Calculated properties

Crystal, Symmetry, System, Functional, Remark, Result
zincite (OZn), -, "point defect N_O, charge +2, spin 1/2, about Cs symmetry, nucleus: O with 1 N at 1.36 Å and 1 Zn at 2.00 Å, 1.36 Å from the atom with the most spin", DD-PBE0 on HSE06 geometries, this charge is never the stable one, ¹⁷O Fermi contact term -33.8 MHz; b(¹⁷O) in A∥ = a + 2b -60.9 MHz; C_Q(¹⁷O) -10.9 MHz; Voronoi atomic spin population ρ 0.351 electrons
rutile (O2Ti), -, "point defect Cu_Ti, charge +2, spin 5/2, about C1 symmetry, nucleus: O with 3 Ti at 1.91 to 2.00 Å, 3.51 Å from the atom with the most spin, mean of 2 alike", HSE06, "a lower, rearranged state exists", ¹⁷O Fermi contact term -1.32 MHz; b(¹⁷O) in A∥ = a + 2b -0.99 MHz; C_Q(¹⁷O) 1.86 MHz; η_EFG 0.84; Voronoi atomic spin population ρ 0.028 electrons; atomic s spin population ρ_s (PAW sphere) 0.001 electrons
alpha-Al2O3, R-3c, "interstitial O next to interstitial O, charge +1, spin 1/2, about C1 symmetry, nucleus: O with 1 O at 1.39 Å and 2 Al at 1.79 to 1.84 Å, part of the defect, 3.36 Å from the atom with the most spin", DD-PBE0 on HSE06 geometries, -, ¹⁷O Fermi contact term -0.42 MHz; b(¹⁷O) in A∥ = a + 2b -2.36 MHz; C_Q(¹⁷O) -19.2 MHz; Voronoi atomic spin population ρ 0.003 electrons
alpha-quartz SiO2, P3221, "interstitial Na, charge 0, spin 1/2, about C1 symmetry, nucleus: O with 2 Si at 1.60 to 1.72 Å and 1 Na at 2.18 Å, 1.72 Å from the atom with the most spin", PBEsol on HSE06 geometries, this charge is never the stable one, ¹⁷O Fermi contact term -36.3 MHz; b(¹⁷O) in A∥ = a + 2b -2.30 MHz; C_Q(¹⁷O) -5.53 MHz; Voronoi atomic spin population ρ 0.023 electrons
monoclinic HfO2, -, "point defect Ru_i, charge +3, spin 1/2, about Ci symmetry, nucleus: O with 3 Hf at 2.06 to 2.08 Å, 3.7 Å from the atom with the most spin, mean of 2 alike", HSE06, -, ¹⁷O Fermi contact term -0.96 MHz; b(¹⁷O) in A∥ = a + 2b -0.74 MHz; C_Q(¹⁷O) -0.81 MHz; η_EFG 0.85; Voronoi atomic spin population ρ 0.003 electrons; p contribution to the site's PAW-sphere spin magnetisation 0.003 electrons
bixbyite In2O3, Ia-3, "Mg on In's site next to a vacancy of O, charge +2, spin 1/2, on the In site with 6 O at a mean 2.19 Å, about C1 symmetry, nucleus: O with 1 Mg at 2.03 Å and 3 In at 2.19 to 2.36 Å, 2.44 Å from the atom with the most spin", PBEsol on HSE06 geometries, -, ¹⁷O Fermi contact term -26.6 MHz; b(¹⁷O) in A∥ = a + 2b -48.1 MHz; C_Q(¹⁷O) -4.55 MHz; Voronoi atomic spin population ρ 0.313 electrons
monoclinic ZrO2, P21/c, "Fe on Zr's site, charge 0, spin 2, about C1 symmetry, nucleus: O with 1 Fe at 2.03 Å and 2 Zr at 2.08 to 2.14 Å, 2.03 Å from the atom with the most spin", r2SCAN on HSE06 geometries, the ground state is unsure; in a test radical the isotropic part was over 25% off the all-electron value, ¹⁷O Fermi contact term -21.7 MHz; b(¹⁷O) in A∥ = a + 2b -4.06 MHz
beta-Ga2O3, -, "(F_O–V_Ga) defect complex, charge 0, spin 1, on the Ga site with 4 O at a mean 1.84 Å and the O site with 3 Ga at a mean 1.91 Å, about C1 symmetry, nucleus: O with 3 Ga at 1.86 to 2.01 Å, 4.91 Å from the atom with the most spin", HSE06, -, ¹⁷O Fermi contact term -27.9 MHz; b(¹⁷O) in A∥ = a + 2b -40.3 MHz; Voronoi atomic spin population ρ 0.496 electrons; atomic s spin population ρ_s (PAW sphere) 0.010 electrons; p contribution to the site's PAW-sphere spin magnetisation 0.423 electrons
rutile O2Sn, -, "point defect Al_Sn, charge 0, spin 1/2, about C2v symmetry, nucleus: O with 1 Al at 1.95 Å and 2 Sn at 2.06 to 2.07 Å, 2.74 Å from the atom with the most spin, mean of 4 alike", HSE06, -, ¹⁷O Fermi contact term -3.21 MHz; b(¹⁷O) in A∥ = a + 2b -4.79 MHz; C_Q(¹⁷O) 5.55 MHz; η_EFG 0.34; Voronoi atomic spin population ρ 0.025 electrons; atomic s spin population ρ_s (PAW sphere) 0.001 electrons
HfO4Zr, No. 7, "point defect Cu_Hf, polar orthorhombic phase, Hf and Zr in alternate (001) planes, charge -2, spin 1/2, about C1 symmetry, nucleus: O with 1 Hf at 2.11 Å, 2 Zr at 2.12 to 2.21 Å and 1 Cu at 2.19 Å, 2.19 Å from the atom with the most spin", PBEsol on HSE06 geometries, -, ¹⁷O Fermi contact term -26.1 MHz; b(¹⁷O) in A∥ = a + 2b -11.7 MHz; C_Q(¹⁷O) -0.84 MHz; Voronoi atomic spin population ρ 0.071 electrons